| Compound | System | Functional | Remark | Result |
|---|---|---|---|---|
| a-Ta2O5 with a surface OH coverage of 4.7 per nm² | reaction O-[C3H9Si]* + Ru(EtCp)2 → O-Ru(EtCp)* + [C3H9Si]EtCp (Ru(EtCp)2 = bis(ethylcyclopentadienyl)ruthenium) at a full inhibitor layer of (dimethylamino)trimethylsilane (bound by SiMe3(NMe2) + H* → SiC3H9* + C2H7N; 3.9 per nm²), less one molecule per cell,, surface cell area 1.27 nm², p = 10 Pa | transition-state theory on r²SCAN+rVV10 | not checked against measurements; a higher saddle may lie on the way; crowded by its periodic images; from a constrained structure, not a true saddle; one patch of a glass that a learned potential made; the slab has a lower form; with estimated vibrations | log10 of the forward prefactor in s⁻¹ at 250 °C, with the adsorbed state as the initial state 12.0; log10(k/s⁻¹) from the adsorbed state at 250 °C -17.3 |
| a-Si3N4 surface bearing 4.3 NH2 groups and 4.3 NH groups per nm² | reaction [C2H2N3]* + Hf(NMe2)4 → NMe2* + [C2H2N3]Hf(NMe2)3 (Hf(NMe2)4 = tetrakis(dimethylamido)hafnium) at a full inhibitor layer of 1,2,4-triazole (bound by triazole + NH2* → C2H2N3* + NH3; 3.4 per nm²), surface cell area 1.16 nm², p = 10 Pa | transition-state theory on r²SCAN+rVV10 | not checked against measurements; its edge-sharing tetrahedra may be unusually reactive; one patch of a glass that a learned potential made; the slab has a lower form; with estimated vibrations | log10 of the forward prefactor in s⁻¹ at 250 °C, with the adsorbed state as the initial state 13.1; log10(k/s⁻¹) from the adsorbed state at 250 °C -4.1 |
| clean (0001) facet of Ru | reaction Ru(dmbd)(CO)3 → C9H9O3Ru* + H* (by C-H scission; Ru(dmbd)(CO)3 = tricarbonyl(2,3-dimethylbutadiene)ruthenium) at a full inhibitor layer of 3-hexyne (bound by hexyne → C6H9* + ½ H2; 3.2 per nm²), surface cell area 1.57 nm², p = 10 Pa | transition-state theory on r²SCAN+rVV10 | not checked against measurements; the inhibitors move aside, over an unknown barrier; with estimated vibrations | log10 of the forward prefactor in s⁻¹ at 250 °C, with the adsorbed state as the initial state 11.7; log10(k/s⁻¹) from the adsorbed state at 250 °C -8.1 |
| a-TiO2 with a surface OH coverage of 4.1 per nm² | reaction MoCl5 → MoCl4* + Cl* at a full inhibitor layer of ethanol (bound by EtOH + OH* → C2H5O* + H2O; 4.1 per nm²), less one molecule per cell,, surface cell area 1.46 nm², p = 10 Pa | transition-state theory on r²SCAN+rVV10 | not checked against measurements; from a constrained structure, not a true saddle; one patch of a glass that a learned potential made; the constraint may raise the top; with estimated vibrations | log10 of the forward prefactor in s⁻¹ at 400 °C, with the adsorbed state as the initial state 13.2; log10(k/s⁻¹) from the adsorbed state at 400 °C 11.2 |
| a-Al2O3 with a surface OH coverage of 7.2 per nm² | reaction Mo(CO)6 → Mo(CO)5* + CO at a full inhibitor layer of hexanethiol (bound by HexSH + OH* → C6H13S* + H2O; 4.5 per nm²), less one molecule per cell,, surface cell area 1.11 nm², p = 10 Pa | transition-state theory on r²SCAN+rVV10 | not checked against measurements; from a constrained structure, not a true saddle; one patch of a glass that a learned potential made; the slab has a lower form; with estimated vibrations | log10 of the forward prefactor in s⁻¹ at 250 °C, with the adsorbed state as the initial state 12.3; log10(k/s⁻¹) from the adsorbed state at 250 °C -12.8 |
| bare W(110) | reaction MoCl5 → MoCl4* + Cl* at a full inhibitor layer of thiophene (bound by thiophene → C4H4S*; 2.7 per nm²), less one molecule per cell,, 1.48 nm² cell, gas at 10 Pa | transition-state theory on r²SCAN+rVV10 | not checked against measurements; with estimated vibrations | log10 of the forward prefactor in s⁻¹ at 400 °C, with the adsorbed state as the initial state 13.2; log10(k/s⁻¹) from the adsorbed state at 400 °C 12.4 |
| bare Co(0001) | reaction Ru(tmm)(CO)3 → C7H5O3Ru* + H* (by C-H scission; Ru(tmm)(CO)3 = tricarbonyl(trimethylenemethane)ruthenium) at a full inhibitor layer of acetic acid (bound by AcOH → C2H3O2* + ½ H2; 6.8 per nm²), 1.47 nm² cell, gas at 10 Pa | transition-state theory on r²SCAN+rVV10 | not checked against measurements; an unconfirmed saddle; the inhibitors move aside, over an unknown barrier; with estimated vibrations | log10 of the forward prefactor in s⁻¹ at 250 °C, with the adsorbed state as the initial state 12.2; log10(k/s⁻¹) from the adsorbed state at 250 °C -12.8 |
| clean (111) facet of Cu | reaction Ru(EtCp)2 → Ru(EtCp)* + EtCp* (Ru(EtCp)2 = bis(ethylcyclopentadienyl)ruthenium) at a full inhibitor layer of iodoethane (bound by EtI → C2H5* + I*; 2.7 per nm²), surface cell area 1.48 nm², p = 10 Pa | transition-state theory on r²SCAN+rVV10 | not checked against measurements; a surface atom is drawn up, over an unknown barrier; from a constrained structure, not a true saddle; with estimated vibrations | log10 of the forward prefactor in s⁻¹ at 250 °C, with the adsorbed state as the initial state 13.9; log10(k/s⁻¹) from the adsorbed state at 250 °C -18.0 |
| clean (110) facet of Mo | reaction Mo(CO)6 → Mo(CO)5* + CO* at a full inhibitor layer of methanethiol (bound by MeSH → CH3S* + ½ H2; 7.8 per nm²), less one molecule per cell,, surface cell area 1.54 nm², p = 10 Pa | transition-state theory on r²SCAN+rVV10 | not checked against measurements; from a constrained structure, not a true saddle; other bonds change too; the inhibitors move aside, over an unknown barrier; with estimated vibrations | log10 of the forward prefactor in s⁻¹ at 250 °C, with the adsorbed state as the initial state 9.0; log10(k/s⁻¹) from the adsorbed state at 250 °C -4.9 |
| (101) surface of α-cristobalite SiO2 with 4.9 Si–H bonds per nm² | reaction Si-H* + Ru(tmm)(CO)3 → Si-Ru(CO)3(tmm·H)* (Ru(tmm)(CO)3 = tricarbonyl(trimethylenemethane)ruthenium), surface cell area 1.63 nm², p = 10 Pa | transition-state theory on r²SCAN+rVV10 | this method missed its lab check on sticking probabilities; with estimated vibrations | log10 of the forward prefactor in s⁻¹ at 250 °C, with the adsorbed state as the initial state 13.8; log10(k/s⁻¹) from the adsorbed state at 250 °C -10.6 |
| amorphous WO3 slab with a surface OH density of 4.1 per nm², modeling the native oxide on tungsten | reaction [C5H13O2Si]* + Ru(tmm)(CO)3 → [C5H13O2Si]Ru(tmm)(CO)2* + CO (Ru(tmm)(CO)3 = tricarbonyl(trimethylenemethane)ruthenium) at a full inhibitor layer of trimethoxy(propyl)silane (bound by Si(nPr)(OMe)3 + H* → SiC5H13O2* + CH4O; 2.0 per nm²), less one molecule per cell,, surface cell area 1.46 nm², p = 10 Pa | transition-state theory on r²SCAN+rVV10 | not checked against measurements; an unconfirmed saddle; one patch of a glass that a learned potential made; with estimated vibrations | log10 of the forward prefactor in s⁻¹ at 250 °C, with the adsorbed state as the initial state 12.7; log10(k/s⁻¹) from the adsorbed state at 250 °C -6.6 |
| amorphous HfO2 with 6.7 OH per nm² | reaction SiMe2(nBu)(NMe2) → SiMe2(nBu)* + NMe2* (SiMe2(nBu)(NMe2) = butyl(dimethylamino)dimethylsilane), 1.19 nm² cell, gas at 10 Pa | transition-state theory on r²SCAN+rVV10 | this method missed its lab check on sticking probabilities; a lower path may exist; crowded by its periodic images; one patch of a glass that a learned potential made; with estimated vibrations | log10 of the forward prefactor in s⁻¹ at 250 °C, with the adsorbed state as the initial state 11.9; log10(k/s⁻¹) from the adsorbed state at 250 °C -4.8 |
| hydroxylated monoclinic ZrO2(-111), with 4.5 bridging OH per nm² | reaction O-H* + MoCp2H2 → O-MoH(C5H5)2* + H2 (MoCp2H2 = bis(cyclopentadienyl)dihydridomolybdenum), 1.33 nm² cell, gas at 10 Pa | transition-state theory on r²SCAN+rVV10 | this method missed its lab check on sticking probabilities; includes a rearrangement of the surface; with estimated vibrations | log10 of the forward prefactor in s⁻¹ at 250 °C, with the adsorbed state as the initial state 12.6; log10(k/s⁻¹) from the adsorbed state at 250 °C -6.9 |
| Cl-covered Si0.5Ge0.5(100)-(2×1) in which both atoms of every dimer carry one Cl each | reaction Ge2H6 → GeH2(GeH3)* + H*, surface cell area 1.22 nm², p = 10 Pa | transition-state theory on r²SCAN+rVV10 | this method missed its lab check on sticking probabilities; a lower, reacted state exists; one random arrangement of the alloy; with estimated vibrations | log10 of the forward prefactor in s⁻¹ at 250 °C, with the adsorbed state as the initial state 11.6; log10(k/s⁻¹) from the adsorbed state at 250 °C -4.2 |
| Si(110) slab with one H adsorbed on each Si atom of the top layer | reaction SiH3Me → SiH2Me* + H* (opening one of the surface's Si-Si bonds; SiH3Me = methylsilane), surface cell area 1.25 nm², p = 10 Pa | transition-state theory on r²SCAN+rVV10 | this method missed its lab check on sticking probabilities; with estimated vibrations | log10 of the forward prefactor in s⁻¹ at 250 °C, with the adsorbed state as the initial state 11.4; log10(k/s⁻¹) from the adsorbed state at 250 °C -12.6 |